Relaxed structures from a DFT study of Mo at the Σ7 (321)[-111] symmetric tilt grain boundary in fcc Ir

They can include metastable forms and reference structures, such as a clean host or a free molecule. Learned potentials proposed many of the starting structures, and made any amorphous part.

A slab (Ir143Mo), relaxed in r2SCAN with the first 24 atoms held:
144
Lattice="8.8796 -4.1531 0 2.2199 8.3061 0 0 0 37.08" pbc="T T F"
Ir 4.966 -2.221 16.586
Ir 2.746 1.932 16.586
Ir 9.406 1.932 16.586
Ir 4.966 0.387 17.135
Ir 2.747 4.539 17.135
Ir 9.406 4.539 17.135
Ir 7.329 -0.869 17.655
Ir 5.109 3.284 17.655
Ir 2.889 7.437 17.655
Ir 0.492 1.646 18.005
Ir 7.152 1.646 18.005
Ir 4.932 5.799 18.005
Ir 6.042 -2.507 19.076
Ir 3.822 1.646 19.076
Ir 1.602 5.799 19.076
Ir 3.999 -0.869 19.426
Ir 1.779 3.284 19.426
Ir 8.438 3.284 19.426
Ir 1.636 0.387 19.946
Ir 8.297 0.386 19.946
Ir 6.076 4.539 19.946
Ir 8.296 -2.221 20.495
Ir 6.076 1.932 20.495
Ir 3.856 6.085 20.495
Ir 9.525 -1.605 6.496
Ir 7.305 2.548 6.496
Ir 5.085 6.701 6.496
Ir 2.788 1.036 6.933
Ir 9.447 1.036 6.933
Ir 7.228 5.189 6.933
Ir 4.988 -0.463 7.404
Ir 2.768 3.69 7.404
Ir 9.428 3.69 7.404
Ir 7.228 -1.944 7.844
Ir 5.008 2.209 7.844
Ir 2.788 6.363 7.844
Ir 0.526 0.702 8.301
Ir 7.185 0.702 8.301
Ir 4.965 4.855 8.301
Ir 2.756 -0.736 8.905
Ir 9.416 -0.736 8.905
Ir 7.196 3.417 8.905
Ir 5.002 -2.207 9.433
Ir 2.782 1.946 9.433
Ir 9.442 1.946 9.433
Ir 5.008 0.461 9.932
Ir 2.788 4.614 9.933
Ir 9.448 4.614 9.932
Ir 7.225 -1.016 10.425
Ir 5.005 3.137 10.424
Ir 2.785 7.29 10.425
Ir 0.545 1.647 10.956
Ir 7.205 1.647 10.956
Ir 4.985 5.8 10.956
Ir 2.766 0.162 11.446
Ir 9.425 0.162 11.446
Ir 7.205 4.315 11.446
Ir 4.995 -1.328 11.952
Ir 2.775 2.825 11.952
Ir 9.435 2.825 11.952
Ir 7.204 -2.828 12.493
Ir 4.984 1.325 12.493
Ir 2.764 5.478 12.494
Ir 0.559 -0.159 12.984
Ir 7.219 -0.159 12.984
Ir 4.999 3.995 12.984
Ir 9.439 -1.636 13.499
Ir 7.219 2.517 13.499
Ir 4.999 6.67 13.499
Ir 2.777 1.043 14.031
Ir 9.436 1.043 14.031
Ir 7.216 5.196 14.031
Ir 4.998 -0.442 14.543
Ir 2.778 3.711 14.543
Ir 9.438 3.711 14.542
Ir 7.205 -1.934 15.061
Ir 4.985 2.219 15.062
Ir 2.765 6.372 15.061
Ir 0.547 0.732 15.559
Ir 7.207 0.732 15.56
Ir 4.987 4.885 15.559
Ir 2.777 -0.742 16.059
Ir 9.437 -0.742 16.06
Ir 7.216 3.411 16.059
Ir 6.106 -0.743 21.021
Ir 3.887 3.413 21.018
Ir 10.546 3.412 21.019
Ir 3.876 0.731 21.52
Ir 1.657 4.887 21.521
Ir 8.314 4.885 21.519
Ir 1.66 2.222 22.026
Ir 8.315 2.221 22.02
Ir 6.095 6.373 22.02
Ir 1.667 -0.442 22.539
Ir 8.327 -0.442 22.539
Ir 6.107 3.712 22.534
Ir 8.328 -3.104 23.035
Ir 6.107 1.042 23.045
Ir 3.884 5.198 23.052
Ir 6.11 -1.638 23.585
Ir 3.893 2.519 23.582
Ir 10.546 2.516 23.583
Ir 3.888 -0.159 24.101
Ir 1.668 3.983 24.089
Ir 8.327 3.992 24.098
Ir 1.654 1.324 24.595
Ir 8.315 1.328 24.588
Ir 6.094 5.476 24.59
Ir 8.328 -1.328 25.138
Ir 6.091 2.824 25.115
Ir 3.881 6.978 25.13
Ir 6.1 0.163 25.634
Ir 3.875 4.32 25.64
Ir 10.537 4.312 25.629
Ir 6.099 -2.513 26.125
Ir 3.884 1.655 26.119
Ir 1.657 5.812 26.133
Ir 3.89 -1.021 26.657
Ir 1.671 3.133 26.665
Ir 8.353 3.144 26.669
Ir 8.34 0.488 27.14
Ir 6.138 4.606 27.148
Ir 1.659 0.45 27.15
Ir 6.115 1.947 27.65
Ir 8.331 -2.237 27.659
Ir 3.862 6.107 27.652
Ir 6.09 -0.737 28.172
Ir 3.869 3.415 28.178
Mo 10.541 3.437 28.259
Ir 3.852 0.7 28.754
Ir 1.636 4.872 28.753
Ir 8.311 4.856 28.775
Ir 8.339 2.21 29.213
Ir 6.103 6.37 29.23
Ir 1.675 2.191 29.255
Ir 1.651 -0.457 29.702
Ir 8.316 -0.449 29.659
Ir 6.098 3.697 29.671
Ir 3.903 5.195 30.138
Ir 8.349 -3.102 30.167
Ir 6.077 1.019 30.16
Ir 6.169 -1.581 30.584
Ir 3.973 2.537 30.577
Ir 10.633 2.528 30.604

A slab (Ir143Mo), relaxed in r2SCAN with the first 24 atoms held:
144
Lattice="8.8796 -4.1531 0 2.2199 8.3061 0 0 0 37.08" pbc="T T F"
Ir 4.966 -2.221 16.586
Ir 2.746 1.932 16.586
Ir 9.406 1.932 16.586
Ir 4.966 0.387 17.135
Ir 2.747 4.539 17.135
Ir 9.406 4.539 17.135
Ir 7.329 -0.869 17.655
Ir 5.109 3.284 17.655
Ir 2.889 7.437 17.655
Ir 0.492 1.646 18.005
Ir 7.152 1.646 18.005
Ir 4.932 5.799 18.005
Ir 6.042 -2.507 19.076
Ir 3.822 1.646 19.076
Ir 1.602 5.799 19.076
Ir 3.999 -0.869 19.426
Ir 1.779 3.284 19.426
Ir 8.438 3.284 19.426
Ir 1.636 0.387 19.946
Ir 8.297 0.386 19.946
Ir 6.076 4.539 19.946
Ir 8.296 -2.221 20.495
Ir 6.076 1.932 20.495
Ir 3.856 6.085 20.495
Ir 9.525 -1.605 6.496
Ir 7.305 2.548 6.496
Ir 5.085 6.701 6.496
Ir 2.788 1.036 6.933
Ir 9.448 1.036 6.933
Ir 7.228 5.189 6.933
Ir 4.989 -0.463 7.404
Ir 2.769 3.69 7.404
Ir 9.428 3.69 7.404
Ir 7.228 -1.944 7.844
Ir 5.008 2.209 7.844
Ir 2.788 6.363 7.844
Ir 0.526 0.702 8.301
Ir 7.186 0.702 8.301
Ir 4.966 4.855 8.301
Ir 2.757 -0.736 8.905
Ir 9.416 -0.736 8.905
Ir 7.196 3.417 8.905
Ir 5.002 -2.207 9.434
Ir 2.782 1.946 9.433
Ir 9.442 1.946 9.433
Ir 5.008 0.461 9.933
Ir 2.788 4.614 9.932
Ir 9.448 4.614 9.933
Ir 7.226 -1.017 10.425
Ir 5.005 3.136 10.425
Ir 2.786 7.29 10.425
Ir 0.545 1.647 10.956
Ir 7.205 1.647 10.956
Ir 4.985 5.8 10.956
Ir 2.766 0.162 11.446
Ir 9.426 0.162 11.446
Ir 7.206 4.315 11.446
Ir 4.995 -1.328 11.952
Ir 2.776 2.825 11.952
Ir 9.435 2.825 11.952
Ir 7.204 -2.829 12.494
Ir 4.984 1.324 12.493
Ir 2.764 5.477 12.494
Ir 0.559 -0.159 12.984
Ir 7.219 -0.159 12.984
Ir 4.999 3.994 12.984
Ir 9.439 -1.636 13.499
Ir 7.219 2.517 13.5
Ir 4.999 6.67 13.5
Ir 2.777 1.043 14.031
Ir 9.436 1.043 14.031
Ir 7.217 5.196 14.032
Ir 4.998 -0.442 14.543
Ir 2.778 3.711 14.542
Ir 9.438 3.711 14.543
Ir 7.205 -1.934 15.061
Ir 4.985 2.219 15.061
Ir 2.765 6.372 15.062
Ir 0.547 0.732 15.559
Ir 7.207 0.732 15.56
Ir 4.986 4.885 15.56
Ir 2.776 -0.742 16.06
Ir 9.436 -0.743 16.059
Ir 7.217 3.411 16.06
Ir 6.105 -0.743 21.023
Ir 3.887 3.41 21.021
Ir 10.546 3.414 21.019
Ir 3.878 0.731 21.522
Ir 1.667 4.887 21.525
Ir 8.32 4.887 21.524
Ir 1.654 2.218 22.022
Ir 8.314 2.221 22.018
Ir 6.095 6.373 22.017
Ir 1.666 -0.441 22.54
Ir 8.334 -0.431 22.514
Ir 6.11 3.71 22.536
Ir 3.888 5.195 23.048
Ir 8.326 -3.107 23.053
Ir 6.109 1.041 23.053
Ir 6.107 -1.64 23.588
Ir 3.888 2.515 23.588
Ir 10.547 2.504 23.571
Ir 3.892 -0.16 24.102
Ir 1.669 3.991 24.104
Ir 8.331 3.996 24.096
Ir 1.654 1.322 24.587
Ir 8.319 1.324 24.591
Ir 6.083 5.474 24.577
Ir 8.327 -1.332 25.139
Ir 6.11 2.826 25.132
Ir 3.885 6.978 25.132
Ir 6.1 0.159 25.636
Ir 3.892 4.325 25.631
Ir 10.538 4.323 25.637
Ir 6.124 -2.504 26.141
Ir 3.875 1.643 26.13
Ir 1.657 5.799 26.132
Ir 3.915 -1.027 26.658
Ir 1.65 3.121 26.666
Ir 8.338 3.16 26.651
Ir 1.66 0.466 27.148
Ir 8.341 0.452 27.151
Ir 6.118 4.618 27.151
Ir 6.117 1.943 27.648
Ir 3.891 6.1 27.649
Mo 8.336 -2.201 27.69
Ir 6.111 -0.751 28.183
Ir 3.864 3.411 28.173
Ir 10.521 3.436 28.172
Ir 3.835 0.714 28.787
Ir 1.638 4.828 28.797
Ir 8.297 4.87 28.772
Ir 1.678 2.203 29.225
Ir 8.337 2.219 29.223
Ir 6.112 6.373 29.231
Ir 1.647 -0.453 29.682
Ir 8.325 -0.473 29.687
Ir 6.096 3.684 29.679
Ir 8.335 -3.104 30.142
Ir 6.116 1.04 30.145
Ir 3.9 5.184 30.148
Ir 6.189 -1.596 30.593
Ir 10.635 2.515 30.572
Ir 4.008 2.552 30.596

A slab (Ir143Mo), relaxed in r2SCAN with the first 24 atoms held:
144
Lattice="8.8796 -4.1531 0 2.2199 8.3061 0 0 0 37.08" pbc="T T F"
Ir 4.966 -2.221 16.586
Ir 2.746 1.932 16.586
Ir 9.406 1.932 16.586
Ir 4.966 0.387 17.135
Ir 2.747 4.539 17.135
Ir 9.406 4.539 17.135
Ir 7.329 -0.869 17.655
Ir 5.109 3.284 17.655
Ir 2.889 7.437 17.655
Ir 0.492 1.646 18.005
Ir 7.152 1.646 18.005
Ir 4.932 5.799 18.005
Ir 6.042 -2.507 19.076
Ir 3.822 1.646 19.076
Ir 1.602 5.799 19.076
Ir 3.999 -0.869 19.426
Ir 1.779 3.284 19.426
Ir 8.438 3.284 19.426
Ir 1.636 0.387 19.946
Ir 8.297 0.386 19.946
Ir 6.076 4.539 19.946
Ir 8.296 -2.221 20.495
Ir 6.076 1.932 20.495
Ir 3.856 6.085 20.495
Ir 9.526 -1.605 6.497
Ir 7.306 2.548 6.497
Ir 5.086 6.701 6.497
Ir 2.789 1.036 6.933
Ir 9.449 1.036 6.933
Ir 7.229 5.189 6.934
Ir 4.989 -0.463 7.405
Ir 2.769 3.69 7.405
Ir 9.429 3.69 7.405
Ir 7.229 -1.944 7.844
Ir 5.009 2.209 7.844
Ir 2.789 6.362 7.844
Ir 0.527 0.702 8.302
Ir 7.186 0.702 8.302
Ir 4.967 4.855 8.302
Ir 2.757 -0.736 8.906
Ir 9.417 -0.736 8.906
Ir 7.197 3.417 8.906
Ir 5.003 -2.207 9.434
Ir 2.783 1.946 9.434
Ir 9.443 1.946 9.434
Ir 5.009 0.461 9.933
Ir 2.789 4.614 9.933
Ir 9.449 4.614 9.933
Ir 7.226 -1.017 10.425
Ir 5.006 3.136 10.425
Ir 2.786 7.29 10.425
Ir 0.546 1.647 10.956
Ir 7.206 1.647 10.956
Ir 4.986 5.8 10.957
Ir 2.766 0.162 11.446
Ir 9.426 0.162 11.446
Ir 7.206 4.315 11.446
Ir 4.996 -1.328 11.952
Ir 2.776 2.825 11.952
Ir 9.436 2.825 11.952
Ir 7.205 -2.829 12.494
Ir 4.985 1.324 12.494
Ir 2.765 5.477 12.494
Ir 0.56 -0.159 12.984
Ir 7.22 -0.159 12.984
Ir 5 3.994 12.984
Ir 9.44 -1.636 13.5
Ir 7.22 2.517 13.5
Ir 5 6.67 13.5
Ir 2.777 1.043 14.032
Ir 9.437 1.043 14.032
Ir 7.217 5.196 14.032
Ir 4.998 -0.442 14.543
Ir 2.778 3.711 14.543
Ir 9.438 3.711 14.543
Ir 7.205 -1.934 15.062
Ir 4.985 2.219 15.062
Ir 2.765 6.372 15.062
Ir 0.547 0.732 15.559
Ir 7.207 0.732 15.559
Ir 4.987 4.885 15.559
Ir 2.776 -0.742 16.06
Ir 9.436 -0.742 16.059
Ir 7.217 3.411 16.059
Ir 6.107 -0.742 21.021
Ir 3.886 3.411 21.023
Ir 10.546 3.411 21.02
Ir 3.876 0.732 21.52
Ir 1.657 4.882 21.522
Ir 8.315 4.884 21.521
Ir 1.654 2.219 22.02
Ir 8.313 2.218 22.019
Ir 6.094 6.37 22.018
Ir 1.671 -0.441 22.543
Ir 8.329 -0.441 22.54
Ir 6.108 3.709 22.539
Ir 6.106 1.041 23.046
Ir 8.325 -3.113 23.051
Ir 3.884 5.195 23.053
Ir 6.111 -1.64 23.579
Ir 3.888 2.516 23.584
Ir 10.551 2.523 23.564
Ir 3.891 -0.16 24.097
Ir 1.67 3.998 24.104
Ir 8.331 3.99 24.1
Ir 1.653 1.313 24.58
Ir 8.318 1.323 24.593
Ir 6.093 5.474 24.59
Ir 8.326 -1.331 25.128
Ir 6.104 2.82 25.133
Ir 3.884 6.971 25.136
Ir 6.086 0.156 25.623
Ir 3.878 4.31 25.64
Ir 10.537 4.31 25.643
Ir 6.097 -2.509 26.126
Ir 3.874 1.646 26.129
Ir 1.658 5.79 26.148
Ir 3.9 -1.012 26.649
Ir 1.677 3.146 26.658
Ir 8.336 3.13 26.663
Ir 1.678 0.462 27.152
Ir 8.353 0.459 27.151
Ir 6.118 4.61 27.151
Ir 8.332 -2.191 27.647
Ir 6.126 1.932 27.645
Ir 3.881 6.094 27.649
Ir 6.087 -0.735 28.171
Ir 3.855 3.42 28.177
Ir 10.523 3.402 28.192
Ir 3.848 0.704 28.775
Mo 1.658 4.863 28.846
Ir 8.295 4.85 28.781
Ir 1.666 2.228 29.233
Ir 8.329 2.195 29.217
Ir 6.126 6.364 29.224
Ir 1.653 -0.502 29.691
Ir 8.352 -0.462 29.677
Ir 6.082 3.696 29.677
Ir 8.339 -3.093 30.134
Ir 6.107 1.031 30.146
Ir 3.907 5.181 30.164
Ir 6.167 -1.595 30.58
Ir 3.96 2.549 30.586
Ir 10.636 2.501 30.606
